First-principles data

compound  symmetry  case  functional  remark  result
TiSi  No. 62  vacancy-assisted Ge migration, on the Si site, paired with a V_Si, axes b < c < a  r²SCAN  -  Bader charge on Ge in the most stable configuration -1.44 e; m_Ge, lowest-energy state 0.02 μB; ΔV_rel (ground state) -1.5 Å^3; shortest Ge–Si interatomic distance in the most stable configuration 2.42 angstrom; shortest Ge–Ti interatomic distance in the most stable configuration 2.56 angstrom
SiO2(101) (α-cristobalite, 4.9 single silanols/nm²)  -  gain peak (mostly the antisymmetric C-H stretch of CH3 bonded to Al) in the infrared difference spectrum (after less before, reacting groups only, field normal to the surface, 20 cm-1 line width) of the step O-SiMe3* + Al2Me6 → O-Al2Me5* + SiMe4 (earlier: SiMe3(NMe2) binds at O-H and loses NMe2 as HNMe2), slab model with a cell area of 1.6 nm²  r2SCAN+rVV10  such values missed their lab check in r2SCAN+rVV10; the product may have lower forms  vibrational frequency in the harmonic approximation 3076 1/cm
amorphous 1:4:1 indium-gallium-zinc oxide  -  O atom (bonded to 2 Ga and 1 Zn; 3.11 Å from the defect) at an O vacancy (charge 0; the missing O was bonded to 3 Ga and 1 Zn; nearest metals Ga at 1.4 Å, Ga at 1.8 Å, Ga at 2.4 Å, Zn at 2.5 Å and Ga at 3.7 Å)  HSE06 on r2SCAN geometries  such values missed their lab check; a learned potential made the glass  ¹⁷O quadrupolar coupling constant C_Q 4.38 MHz
β-Si3N4(10-10) surface with 4.5 NH2 and 4.5 NH groups per nm²  -  C atom (bonded to 3 H and Ga; C-Ga 1.99 Å) of intact adsorbed GaMe3, surface coverage 0.76 nm⁻²  r2SCAN on r2SCAN+rVV10 geometries  -  Bader atomic charge q(C) in the electronic ground state -0.40 e; Bader atomic charge q(C) in the core-hole final state, hole charge counted -1.22 e; ΔN_Bader of the adsorbate (core-hole state minus ground state, overestimates charge transfer) 0.09